Calculated properties

Within r2SCAN meta-GGA, an O atom (bonded to 2 In and 2 Zn; 2.66 Å from the defect) at interstitial H (charge -1; as H on metal; nearest metals Zn at 1.6 Å, In at 2.6 Å, Zn at 2.7 Å, Ga at 3.1 Å and Zn at 3.1 Å) in amorphous InGaZnO_x (In/Ga/Zn molar ratio 5/1/6) (remark: not checked against measurements; a learned potential made the glass; usually not the lowest form at this charge; includes a lasting rearrangement of the glass; without the cell's charged background, about 0.2 eV higher per unit of positive charge; with the core hole its sign may differ) is found to have an initial-state O 1s binding-energy shift (relative to its element's mean in the defect-free film) of -0.27 eV and an initial-state O 1s binding-energy shift (relative to the same atom without the defect) of 0.06 eV.